Calculated properties

## Ru(C2H5)(ads) → Ru(CH3CH)(ads) + H(ads) on the Ru(10-15) surface
RPBE//rev-vdW-DF2 results
activation energy from the adsorbed reactant: 0.35 eV